Si: silicon with 2 C and 1 F added, structure a762d8 | PBEsol | energy change from the start -3.41 eV